Crystal  Space group  Case  Theory  Remark  Result
reaction Ir(hfac)(CO)2(g) + 4 CH3CH(CH3)OH(g) → Ir(s) + 4 CH3C(CH3)O(g) + 3/2 C2H2(g) + 4 CO(g) + 6 HF(g)  -  hfac: hexafluoroacetylacetonate  ωB97M(2) with measured sublimation enthalpies  the same calculation in ωB97M-V missed its lab check  reaction enthalpy at 298 K 4.78 eV
reaction Sc(Me-amd)Cp2(g) + 3/2 SiCl4(g) → ScSi(s) + 1/2 SiCl2(g) + 7 C2H2(g) + N2(g) + 5 HCl(g)  -  Me-amd: N,N'-dimethylacetamidinate  ωB97M(2) with measured sublimation enthalpies and rev-vdW-DF2's formation energy of the solid  the same calculation in ωB97M-V missed its lab check  reaction enthalpy at 298 K 21.30 eV
monoclinic HfO2  P21/c  W on Hf's site next to Zr on Hf's site, charge +2  r²SCAN  such values missed their lab check  initial-state O 1s binding-energy shift from the perfect crystal (one atom 1.2 Å from the defect's centre) 1.77 eV; initial-state O 1s binding-energy shift from the perfect crystal (one atom 1.3 Å from the defect's centre) 0.89 eV; initial-state O 1s binding-energy shift from the perfect crystal (one atom 2.5 Å from the defect's centre) 0.39 eV; initial-state O 1s binding-energy shift from the perfect crystal (one atom 2.6 Å from the defect's centre) 1.19 eV; initial-state O 1s binding-energy shift from the perfect crystal (one atom 2.7 Å from the defect's centre) 0.38 eV; initial-state O 1s binding-energy shift from the perfect crystal (one atom 2.8 Å from the defect's centre) 1.13 eV
In-Ga-O in the amorphous phase (In:Ga at. ratio 1:1)  -  O atom (bonded to 2 In and 1 Ga; 3.15 Å from the defect) at an O vacancy holding one H (charge -1; as H on metal; the missing O was bonded to 3 In and 1 Ga; nearest metals Ga at 1.5 Å, In at 2.4 Å, In at 2.4 Å, In at 2.5 Å and Ga at 3.6 Å)  HSE06 on r2SCAN geometries  such values missed their lab check; a learned potential made the glass; it may ionize in a larger cell; metals trap two of the electrons, and in HSE06 such forms are almost never as stable as charge +1  quadrupole coupling C_Q of ¹⁷O 6.05 MHz